Simulation summary

Mg<sub>3</sub>ZnO<sub>4</sub> in #12, +1.6% biaxial strain in the (010) plane, other dimensions held
functional: SCAN0
calculated electronic band gap: 6.09 eV

Cs2SrPbBi2 in P-4m2
functional: HSE06
calculated electronic band gap: 0.00 eV

K<sub>2</sub>PI<sub>5</sub> in #107
functional: LDA
calculated electronic band gap: 1.55 eV

chromium(III) fluoride (CrF<sub>3</sub>) in #167
functional: PBEsol+DMFT
calculated electronic band gap: 4.16 eV

Zr<sub>6</sub>BSi<sub>2</sub> in #189, on the lattice of Ti6BSi2
functional: PBEsol
calculated electronic band gap: 0.00 eV

BeZnS2 in Pmc21
functional: WC
calculated electronic band gap: 3.12 eV

MgSnO<sub>2</sub> in #107, +1% biaxial strain in the (100) plane, other dimensions held
functional: B3LYP
calculated electronic band gap: 3.30 eV

AlBNP in #156, at 10 GPa
functional: r²SCAN
calculated electronic band gap: 1.40 eV

Rh<sub>3</sub>Ga in #194
functional: HSE06
calculated electronic band gap: 0.00 eV

Sn<sub>7</sub>PbO<sub>12</sub> in #1
functional: mBEEF
calculated electronic band gap: 0.58 eV

Na<sub>2</sub>PbZnF<sub>6</sub> in #225
functional: LAK
calculated electronic band gap: 3.63 eV

In<sub>2</sub>TeS<sub>4</sub> in #12, -1.5% biaxial strain in the (001) plane
functional: LMBJ
calculated electronic band gap: 1.66 eV

SrThBr<sub>6</sub> in #148, +1% biaxial strain in the (0001) plane
functional: B1WC
calculated electronic band gap: 5.45 eV

Al<sub>4</sub>AsSb<sub>3</sub> in #121
functional: HSE06
calculated electronic band gap: 1.68 eV

TiMoCN in P-3m1
functional: HSE06
calculated electronic band gap: 0.00 eV

Nb2Ru5Ir in Amm2, on the lattice of V2Ru5Ir
functional: LDA
calculated electronic band gap: 0.00 eV